First-principles data

dissociative electron ionisation of an isolated RuFCl3 molecule into RuCl3⁺, atomic fluorine and 2 outgoing electrons | PBE0-D3(BJ)//ωB97X-D3(BJ) (remark: not checked against measurements; a ground state's spin is unsure) | thermochemical threshold energy at 0 K 12.61 eV
gas-phase reaction TeCl(OEt) → TeCl + OEt | a collision-limit estimate on PBE0-D3(BJ) (remark: not checked against measurements; spin-orbit coupling is treated only roughly) | log10 of an upper bound on the high-pressure rate constant in s⁻¹ (200 °C) -4.2 | log10 of an upper bound on the high-pressure rate constant in s⁻¹ (300 °C) -0.3 | log10 of an upper bound on the high-pressure rate constant in s⁻¹ (400 °C) 2.5
wurtzite GaN with 8.33% B on the cation sublattice, (0001) film, +1% biaxial strain, one Ga44B4N48 SQS, lowest-barrier unconstrained switching path found, 48 f.u. | r²SCAN (remark: not checked against measurements) | switching barrier 106.9 meV per formula unit
CH3 on θ = 0.25 ML O (fcc hollows, 2×2) on Ir(111), non-dissociative adsorption, θ = 0.98 nm⁻² | rev-vdW-DF2 | shortest bond from adsorbate C to surface Ir 2.12 Å
vacuum-separated ZrO2 (111) slab containing 3 cation planes and constructed from the non-centrosymmetric orthorhombic structure (space group Pca2_1), top and bottom surfaces each losing 4 O per 46 Å² cell and gaining 2 F per O lost, polar direction c | r²SCAN on r²SCAN+rVV10 geometries (remark: not checked against measurements; includes the effect of the field from its faces' net charge; it may have no barrier to the lower form; only metastable) | excess energy per surface area (mean of both faces, relative to the crystal and free HF and H2O at 0 K) -1.106 J/m² | energy relative to the bulk monoclinic (P21/c) phase and free HF and H2O at 0 K -476.4 meV per cation | energy change from the bare film (per O replaced by 2 F, taking up HF and giving off H2O, negative if favorable) -1.712 eV
Ti at the Σ9 (114)[1-10] symmetric tilt grain boundary in bcc Mo, substituting for Mo, 2.37 solute atoms per nm² | r²SCAN | shortest Ti-Mo distance 2.68 Å | Bader charge of the Ti solute 1.31 e | expansion normal to the boundary, relative to the clean one 0.03 Å
removal of NH2 from gaseous Nb(NH2)3 to leave Nb(NH2)2 | PBE0-D3(BJ)//ωB97X-D3(BJ) (remark: not checked against measurements) | bond dissociation energy at 0 K 3.81 eV
an isolated pair of neutral Na and Hg atoms, lowest electronic state found, spin-unrestricted | scalar-relativistic r²SCAN | expectation value of S² (0.6 Å apart) 0.76 | expectation value of S² (0.7 Å apart) 0.76 | expectation value of S² (0.8 Å apart) 3.75 | expectation value of S² (0.9 Å apart) 3.76 | expectation value of S² (1 Å apart) 3.76 | expectation value of S² (1.1 Å apart) 3.76
a-SiO2 terminated by OH at an areal density of 4.1 nm⁻², band of the O-H stretch of hydrogen-bonded OH bonded to Si (the 2nd highest in wavenumber of 3 such; one mode per cell) at the reacting site before the step O-H* + O-Hf(C5H5)(NMe2)2* → (O)2Hf(C5H5)(NMe2)* + HNMe2 (earlier: HfCp(NMe2)3 binds at O-H and loses NMe2 as HNMe2), 1.5 nm² surface cell | rev-vdW-DF2 (remark: such values missed their lab check in r2SCAN+rVV10; one small patch, and a learned potential made the glass) | harmonic wavenumber 3273 cm-1
β-Si3N4(0001) slab capped with 6.0 NH2/nm² and 6.0 NH/nm², etch step (*N)2(*NH)Si(CH3) + H2O(g) → (*N)2Si(CH3)(OH)···*NH2 (H2O adding across the Si-N back bond (to *NH)), cell area 1.50 nm² | r²SCAN+rVV10 | change in the cell's outward dipole (with the products adsorbed, from the surface before the step) -0.09 e Å
the gas-phase dissociative ionization e⁻ + InCl2Br → InCl2 + Br⁺ + 2 e⁻ | r²SCAN-D4//ωB97X-D3(BJ) (remark: not checked against measurements) | thermochemical threshold energy at 0 K 14.96 eV
cubic copper [#225], freestanding (110) thin film (t = 1.39 nm), 11 monolayers, 300 K, transport along [1-10] | PBEsol on rescaled r²SCAN geometries (remark: not checked against measurements) | ballistic conductance per width (Fermi level shifted by -0.2 eV) 20.8 G₀/nm | ballistic conductance per width (Fermi level shifted by -0.1 eV) 21.2 G₀/nm | ballistic conductance per width (Fermi level shifted by +0.1 eV) 21.5 G₀/nm | ballistic conductance per width (Fermi level shifted by +0.2 eV) 22.1 G₀/nm
gaseous Ir(CO)2, name: dicarbonyliridium | PBE0-D3(BJ)//ωB97X-D3(BJ) (remark: not checked against measurements; includes a large, rough spin-orbit shift) | vertical electron affinity 1.23 eV
orthorhombic TaRhTe4 [#31], r²SCAN geometry, a < b < c setting | r²SCAN + Boltzmann transport with a constant mean free path (remark: this method missed its lab check; without dispersion, so weakly bound layers or chains may lie too far apart; its Fermi surface is small, so slight doping could change this greatly; the bands' parts of the mean Hall coefficient nearly cancel, so unequal scattering could change even its sign; so anisotropic that a polycrystal's value can lie far from the mean) | apparent carrier density from the size of the mean Hall coefficient at 295 K 0.0654 ×10²² cm⁻³ | Hall mobility at 295 K per nm of mean free path 4.97 cm²/(V s)
the gas-phase reaction Al(OH)2 → Al(OH) + OH | a collision-limit estimate on ωB97M(2)//PBE0-D3(BJ) (remark: not checked against measurements) | log10 of an upper bound on the high-pressure rate constant in s⁻¹ (200 °C) -18.6 | log10 of an upper bound on the high-pressure rate constant in s⁻¹ (300 °C) -12.4 | log10 of an upper bound on the high-pressure rate constant in s⁻¹ (400 °C) -8.1
a-In-Zn-O (cation ratio In:Zn = 1:1), H atom (of a hydroxyl; nearest O at 1.040 and 1.45 Å; its O has In at 2.12 Å (which has 5 O), In at 2.16 Å (5 O), Zn at 2.46 Å (5 O)) at interstitial H (charge +1; as a hydroxyl; nearest metals Zn at 2.4 Å, In at 2.5 Å, Zn at 2.6 Å, In at 2.7 Å and Zn at 2.7 Å) | r²SCAN (remark: such values missed their lab check, which had only other elements; a learned potential made the glass; includes a lasting rearrangement of the glass) | quadrupole coupling C_Q of ²H 0.119 MHz | field-gradient asymmetry η 0.12
bond scission of adsorbed CH2 that gives CH* and H* on ruthenium (10-15) | rev-vdW-DF2 (remark: this method missed its lab check) | activation barrier from the adsorbed reactant 0.31 eV
N vacancy near the Si3N4/GaN interface, polar faces of GaN, 1.2 Å from the Ga-face GaN (0001) interface (interface 1) into the amorphous Si3N4, bonded to 1 Ga + 2 Si | HISS (remark: one site in one model; the same calculation in HSE06 missed its lab check) | effective correlation energy U (charge +2) -0.68 eV | effective correlation energy U (charge +1) 2.23 eV | effective correlation energy U (charge 0) 0.20 eV
the aqueous conversion of [WO3(C6H4O2)(H2O)]²⁻ (distorted octahedral, singlet, ligand bound by 2 phenolic O) to [WO3(C6H4O2)]²⁻ (trigonal bipyramidal, singlet, ligand bound by 2 phenolic O), balanced by liquid water; ligand, in any protonation state: catecholate | r²SCAN-D4/SMD//B3LYP-D4 with no outer waters (remark: not checked against measurements) | standard Gibbs energy change at 25 °C -7.1 kJ/mol
layered hexagonal (held flat) GaN with In on 33.3% of the cation sites, clamped to the wurtzite phase's (0001) plane at -3% biaxial strain, one quasi-random Ga32In16N48 cell | LDA (remark: not checked against measurements) | energy relative to the wurtzite film 626.3 meV per formula unit
amorphous Ga2O3, O atom (bonded to 3 Ga; 3.35 Å from the defect) at an O vacancy (charge 0; the missing O was bonded to 3 Ga; nearest metals Ga at 1.7 Å, Ga at 1.9 Å, Ga at 3.1 Å, Ga at 3.2 Å and Ga at 3.7 Å) | LAK on r²SCAN geometries (remark: such values missed their lab check; a learned potential made the glass; includes a lasting rearrangement of the glass) | quadrupole coupling C_Q of ¹⁷O 6.30 MHz
orthorhombic iridium monosilicide [#62], freestanding [010]-oriented nanowire, 0.74 nm in diameter,, 10 atoms/cell, cell formula Ir5Si5, 300 K, I ∥ wire axis | r²SCAN (remark: not checked against measurements; magnetic here, unlike the bulk, perhaps spuriously; functionals differ widely on its moments; its moments gain little, and may vanish with more k-points) | ballistic conductance (Fermi level shifted by -0.2 eV) 2.25 G₀ | ballistic conductance (Fermi level shifted by -0.1 eV) 2.91 G₀ | ballistic conductance (Fermi level shifted by +0.1 eV) 4.44 G₀ | ballistic conductance (Fermi level shifted by +0.2 eV) 4.37 G₀
gaseous TiF(OH)3⁻, doublet, anion of: fluorotrihydroxotitanium | ωB97X-D3(BJ) | zero-point energy 1.081 eV | lowest harmonic wavenumber 83 cm-1 | highest harmonic wavenumber 3894 cm-1
fcc rhodium (111) surface with 8.0 hydrogen atoms per square nanometer, deposited at random sites and annealed, mean over 2 configurations, 100 Å² surface unit cell | LAK + Boltzmann transport (remark: the same calculation in r2SCAN missed its lab check) | diffuseness 1 - p of electron scattering (share of drift momentum lost, 0 if specular) 0.695 | added resistivity times thickness per surface of a thick film 3.60 μΩ cm nm
bare NiSi(010), in the setting Pnma, whose b is the shortest axis versus amorphous SiO2 with 4.1 OH per nm², initial uptake of tricarbonyl(trimethylenemethane)ruthenium after the inhibitor (dimethylamino)trimethylsilane (100 Pa; a layer with a one-molecule gap in each cell wherever it stays, which leaves NiSi(010) with none), precursor at 10 Pa | transition-state theory on rev-vdW-DF2//r²SCAN+rVV10 (no better than guessing on published processes) (remark: this method missed its lab check on sticking probabilities; first steps on ideal surfaces, not a film's selectivity; one patch of a glass that a learned potential made; the reference surface relaxed to a lower form; the slab has a lower form; this approach missed its lab check on selectivity; uptake on NiSi(010) may be too high; uptake on SiO2 is rough) | log10 of the uptake rate on NiSi(010) over that on SiO2 (150 °C) 20.1
gas-phase reaction Ga(CF3)Cl2 → GaCl2 + CF3 | a collision-limit estimate on ωB97M-V//PBE0-D3(BJ) (remark: not checked against measurements) | log10 of an upper bound on the high-pressure rate constant in s⁻¹ (200 °C) -12.6 | log10 of an upper bound on the high-pressure rate constant in s⁻¹ (300 °C) -7.2 | log10 of an upper bound on the high-pressure rate constant in s⁻¹ (400 °C) -3.5
*CH2CO + *O → *CHCO + *OH on W(110) | rev-vdW-DF2 (remark: not checked against measurements) | reaction energy (each species adsorbed separately) 0.57 eV
alpha-gallium(III) nitride, V_Ga, charge -1, spin 1, about Cs symmetry, nucleus: Ga with 4 N at 1.87 to 2.01 Å, 4.68 Å from the atom with the most spin | DD-PBE0 on HSE06 geometries | quadrupole coupling eQVzz/h of ⁶⁹Ga -27.0 MHz | net spin on the atom (in its Voronoi cell) 0.001 electrons
hydrogen-terminated silicon (110) with one hydrogen atom on every surface atom, band of the antisymmetric Si-C stretch of CH3 bonded to Si (mixed with the rock of CH3 bonded to Si; one mode per cell) at the reacting site after the step Si-H* + SiMe3(NMe2) → Si-SiMe3* + HNMe2, 1.3 nm² surface cell | r²SCAN+rVV10 (remark: the product may have lower forms) | mean length of the stretching bonds 1.876 Å | Cartesian force constant between the bond's two atoms (along the bond) 13.8 eV/Å² | share of the named motion in the band 49 %
the aqueous cleavage of the Si-O bond of SiF3-OSi(OH)F2 (a cluster model of SiO2) by OH⁻, 3 further explicit waters, etchant at 1 mol/L, associative path | PBE0-D3(BJ)/SMD//B3LYP-D4 (remark: this method missed its lab check) | Gibbs energy of the fourth transition state relative to the separated reactants (Si-O breaks and 3 H transfers, 25 °C) -34.7 kJ/mol | Gibbs energy of the product complex relative to the separated reactants (25 °C) -86.3 kJ/mol
α-PbO2-type TiO2 with 6 Sn for Ti in 8 formula units, one quasi-random cell, stress-free | GGA-PBEsol (remark: the same calculation in r2SCAN+rVV10 missed its lab check; these methods wrongly put other TiO2 phases below rutile; the α-PbO2-type cell's phonons weren't tested) | energy relative to the rutile phase -12.7 meV per formula unit
rhombohedral scandium(III) chloride [#148] | rev-vdW-DF2 (remark: not checked against measurements; has imaginary modes) | harmonic enthalpy of formation at 298 K (from solid Sc and Cl2 gas at 1 bar) -2.304 eV/atom